When hexagonal Pd<sub>3</sub>Pt<sub>3</sub>Pb<sub>2</sub>Si (space group P-62m, hexagonal) is calculated with r2SCAN meta-GGA, the modulus of elasticity in shear is 36 GPa and the modulus of elasticity in tension is 99 GPa.
When GaSbO3 (space group R-3) is calculated with r2SCAN meta-GGA, the modulus of elasticity in shear is 22 GPa and the modulus of elasticity in tension is 54 GPa.
We ran r2SCAN meta-GGA on dhcp Al (space group P63/mmc) and found that its modulus of elasticity in shear is 38 GPa and its modulus of elasticity in tension is 101 GPa. Experimentally, Al (Fm-3m) has a shear modulus of 26 GPa (typical value). Experimentally, Al (fcc, Fm-3m) has a Young's modulus of 70 GPa.
When tetragonal HgBeSe<sub>2</sub> (space group I-42d, tetragonal) is calculated with r²SCAN+rVV10, the modulus of elasticity in shear is 29 GPa and the modulus of elasticity in tension is 76 GPa.
We ran DFT (PBEsol) on monoclinic Cs<sub>2</sub>Rb<sub>2</sub>Ge<sub>4</sub>Ta<sub>2</sub>O<sub>15</sub> (space group C2, monoclinic) and found that its modulus of elasticity in shear is 24 GPa and its modulus of elasticity in tension is 61 GPa.
We ran r2SCAN meta-GGA on cubic Sr<sub>3</sub>La<sub>5</sub>Al<sub>8</sub>O<sub>24</sub> (space group Pm-3m, cubic) and found that its modulus of elasticity in shear is 103 GPa and its modulus of elasticity in tension is 262 GPa.
We ran r²SCAN+rVV10 on orthorhombic Ba<sub>3</sub>GeO (space group Pbcm, orthorhombic) and found that its modulus of elasticity in shear is 24 GPa and its modulus of elasticity in tension is 60 GPa.
We ran r²SCAN+rVV10 on tetragonal BaAgTeF (space group P4/mmm, tetragonal) and found that its modulus of elasticity in shear is 18 GPa and its modulus of elasticity in tension is 49 GPa.
When rhombohedral MgTa<sub>2</sub>B<sub>6</sub> (space group R-3m, rhombohedral) is calculated with r2SCAN meta-GGA, the modulus of elasticity in shear is 249 GPa and the modulus of elasticity in tension is 570 GPa.
When NaSi3BO8 (space group P21) is calculated with r²SCAN+rVV10, the modulus of elasticity in shear is 49 GPa and the modulus of elasticity in tension is 116 GPa.
When LiWAsO6 (space group P42nm) is calculated with r2SCAN meta-GGA, the modulus of elasticity in shear is 90 GPa and the modulus of elasticity in tension is 229 GPa.
We ran r2SCAN meta-GGA on monoclinic GeWO<sub>4</sub> (space group P2<sub>1</sub>/c, monoclinic) and found that its modulus of elasticity in shear is 46 GPa and its modulus of elasticity in tension is 113 GPa.
We ran r2SCAN meta-GGA on triclinic In<sub>2</sub>GaAlO<sub>6</sub> (space group P-1, triclinic) and found that its modulus of elasticity in shear is 67 GPa and its modulus of elasticity in tension is 176 GPa.
When monoclinic zirconium trisulfide (space group P2<sub>1</sub>/m, monoclinic) is calculated with r²SCAN+rVV10, the modulus of elasticity in shear is 26 GPa and the modulus of elasticity in tension is 65 GPa.
When ScCoSi (space group P4/nmm) is calculated with r2SCAN meta-GGA, the modulus of elasticity in shear is 82 GPa and the modulus of elasticity in tension is 202 GPa.
When tetragonal LiAg<sub>2</sub>SbS<sub>4</sub> (space group I-4, tetragonal) is calculated with r²SCAN+rVV10, the modulus of elasticity in shear is 12 GPa and the modulus of elasticity in tension is 33 GPa.
When Ag2ZnSiS4 (space group I-4) is calculated with r²SCAN+rVV10, the modulus of elasticity in shear is 16 GPa and the modulus of elasticity in tension is 45 GPa.
When tetragonal Ti<sub>6</sub>C<sub>2</sub>O (space group P4<sub>2</sub>/mnm, tetragonal) is calculated with r2SCAN meta-GGA, the modulus of elasticity in shear is 121 GPa and the modulus of elasticity in tension is 301 GPa.
When hexagonal Sc<sub>5</sub>Ru<sub>3</sub> (space group P6<sub>3</sub>/mcm, hexagonal) is calculated with r2SCAN meta-GGA, the modulus of elasticity in shear is 39 GPa and the modulus of elasticity in tension is 105 GPa.
We ran r²SCAN+rVV10 on trigonal Li<sub>2</sub>VS<sub>2</sub> (space group P-3m1, trigonal) and found that its modulus of elasticity in shear is 44 GPa and its modulus of elasticity in tension is 107 GPa.
We ran DFT (PBEsol) on Mn4ScN5 (space group Immm) and found that its modulus of elasticity in shear is 133 GPa and its modulus of elasticity in tension is 329 GPa.
We ran r²SCAN+rVV10 on Ba2Pt (space group P-3m1) and found that its modulus of elasticity in shear is 6 GPa and its modulus of elasticity in tension is 16 GPa.
We ran r²SCAN+rVV10 on triclinic CuV<sub>3</sub>O<sub>8</sub> (space group P-1, triclinic) and found that its modulus of elasticity in shear is 41 GPa and its modulus of elasticity in tension is 100 GPa.
We ran r2SCAN meta-GGA on monoclinic Cu<sub>4</sub>Sc<sub>5</sub>Zr<sub>10</sub>N<sub>20</sub> (space group C2/m, monoclinic) and found that its modulus of elasticity in shear is 55 GPa and its modulus of elasticity in tension is 151 GPa.